DFT results

With an independent-particle absorption spectrum (r²SCAN, shifted to HSE06's gap), we obtain for CsPbBiF6 in P-1 (gap: HSE06, wavelength: 589, thickness: 500) a calculated height of the onset of absorption above the band gap of 0.18 eV, a refractive index at 589 nm of 1.71 and a birefringence at 589 nm of 0.010.
Calculations on Rb2NaLaP2 in Ibam, No. 72 with HSE yield a calculated band gap of 1.85 eV.
With r²SCAN+U+rVV10, we obtain for Mn2Cl5 in Cc, No. 9 a volume of 22.9 Å³/atom.
Calculations on ordered Ga0.5Al0.5N in P3m1, No. 156 with GGA-PBE yield a bulk modulus of 184 GPa.
With r²SCANh, we obtain for Li5AuO4 in I-4, No. 82 a volume of 9.6 Å³/atom.
Calculations on LaCu2Pd4O8 in I4/mmm with r²SCAN (remark: the magnetic order is undecided) yield a net moment of 0.07 μB/atom.
With optB86b-vdW, we obtain for SnBr2 in Pnma an energy of formation of -0.79 eV/atom. When it is measured, the formation enthalpy is -63.6 kcal/mol, or -0.919 eV/atom (single crystal, 298 K).
Calculations on Ca2LuN2 in P63/mmc, No. 194 with r²SCAN yield an energy of formation of -1.33 eV/atom.
With r²SCAN, we obtain for CaCu5-type LaCo5 in P6/mmm, No. 191 a density of 8.19 g/cm³ and a cohesive energy of 4.52 eV/atom. As measured, it has a density of 7.983 g/cm³ (CaCu5 type, X-ray density).
With r²SCAN+U, we obtain for Mn3Ti3O8 in C2/m an energy of formation of -2.72 eV/atom.
With r²SCAN+rVV10, we obtain for PbSO4 in Pmn21, No. 31 a net moment of 0.00 μB/atom.
With r²SCAN, we obtain for RbKYNbO5 in P4/nmm, No. 129 a density of 4.38 g/cm³ and a cohesive energy of 5.79 eV/atom.
Calculations on TlCuCdTe2 in I-4m2 with r²SCAN+rVV10 yield a shear modulus of 8.8 GPa and a Young's modulus of 24.2 GPa.
With r²SCAN, we obtain for ZrCrB8 in Pmmm, No. 47 a largest atomic moment of 0.88 μB, a magnetisation of 0.00 T, a size of the spin polarisation at Fermi level of 0.0 % and a lead of parallel spins over the best other order of -36 meV per magnetic atom.
Calculations on Mg3Fe9Cr4O24 in P1, No. 1 with r²SCAN yield a largest atomic moment of 3.75 μB, a magnetisation of 0.00 T and a lead of parallel spins over the best other order of -189 meV per magnetic atom.
Calculations on Sc6WGe in Amm2, No. 38 with r²SCAN yield a volume of 22.1 Å³/atom.